When Al substituting for In near the a-Al2O3/a-In3GaZn2O8 interface (2.3 Å into the amorphous In3GaZn2O8 from interface 1) is calculated with TASK (remark: one site in one model; one charge is only metastable; the glass itself may hold the carrier; the same calculation in HSE06 missed its lab check), the thermodynamic transition level ε(+2/+1) relative to the valence band maximum of amorphous In3GaZn2O8 is -0.21 eV, the thermodynamic transition level ε(+2/0) relative to the valence band maximum of amorphous In3GaZn2O8 is -0.17 eV and the thermodynamic transition level ε(+1/0) relative to the valence band maximum of amorphous In3GaZn2O8 is -0.13 eV.
When an O monovacancy next to 2 La substituted for 2 Hf near the interface of amorphous In3GaZn2O8 capped with amorphous HfO2 (0.1 Å into the amorphous HfO2 from interface 1) is calculated with HSE06 hybrid DFT (remark: one site in one model; this method missed its lab check), the thermodynamic transition level ε(+2/0) relative to the valence band maximum of amorphous In3GaZn2O8 is 1.02 eV.